Computed values

compound; symmetry; case; functional; remark; result
TlIn7Te8Se4; P1, No. 1; Ag interstitial (Ag(i)); r2SCAN+rVV10; may include the filling of a band; E_bind (single Ag interstitial) -0.10 eV
Ba25SnF54; P1, No. 1; Ag interstitial (Ag(i)); r2SCAN meta-GGA; -; "E_bind (single Ag interstitial) -1.05 eV; relaxation volume Ω_rel of an interstitial silver atom -22.1 Å³; difference in total cell magnetic moment (with minus without one interstitial Ag atom) 1 μB"
Ba25PbF54; Imm2, No. 44; Ag interstitial (Ag(i)); r2SCAN meta-GGA; -; "E_bind (single Ag interstitial) 1.22 eV; relaxation volume Ω_rel of an interstitial silver atom -13.5 Å³; difference in total cell magnetic moment (with minus without one interstitial Ag atom) 1 μB"
MgIn2Te4; I-4, No. 82; Ag interstitial (Ag(i)); r2SCAN+rVV10; may include the filling of a band; E_bind (single Ag interstitial) -1.14 eV
Li3SbSe4; Pmn21, No. 31; Ag interstitial (Ag(i)); r2SCAN+rVV10; may include the filling of a band; E_bind (single Ag interstitial) -0.88 eV
Zr4Se3S5; R3m, No. 160; Ag interstitial (Ag(i)); r2SCAN+rVV10; may include the filling of a band; E_bind (single Ag interstitial) 0.13 eV
TlHfF7; P21, No. 4; Ag interstitial (Ag(i)); r2SCAN meta-GGA; in a cell of 18 atoms; "E_bind (single Ag interstitial) -0.29 eV; relaxation volume Ω_rel of an interstitial silver atom 22.5 Å³"
Cd30SnSe21S11; Cm, No. 8; Ag interstitial (Ag(i)); r2SCAN+rVV10; may include the filling of a band; E_bind (single Ag interstitial) 0.18 eV
MgHg2CdTe4; I-42m; interstitial Ag; r2SCAN+rVV10; may include the filling of a band; E_bind (single Ag interstitial) -1.26 eV
Li3VSe4; I-42m; interstitial Ag; r2SCAN+rVV10; with one Li atom pushed out of its site, may include the filling of a band; E_bind (single Ag interstitial) -0.12 eV
HgSc2SnS6; I41/amd; interstitial Ag; r2SCAN+rVV10; may include the filling of a band; E_bind (single Ag interstitial) 0.21 eV
Mg4In4SnTe12; C2, No. 5; Ag interstitial (Ag(i)); r2SCAN+rVV10; may include the filling of a band; E_bind (single Ag interstitial) 0.59 eV
In2Cr3O12; R-3, No. 148; Ag interstitial (Ag(i)); r2SCAN meta-GGA; may include the filling of a band; E_bind (single Ag interstitial) -0.39 eV
HgCd3Te4; P-43m, No. 215; Ag interstitial (Ag(i)); r2SCAN+rVV10; may include the filling of a band; E_bind (single Ag interstitial) -1.29 eV
CrTa12O33; C2, No. 5; Ag interstitial (Ag(i)); r2SCAN meta-GGA; -; "E_bind (single Ag interstitial) -0.66 eV; relaxation volume Ω_rel of an interstitial silver atom 1.5 Å³; difference in total cell magnetic moment (with minus without one interstitial Ag atom) 1 μB"
Hg2GeTe2Se2; C2; interstitial Ag; r2SCAN+rVV10; may include the filling of a band; E_bind (single Ag interstitial) -0.62 eV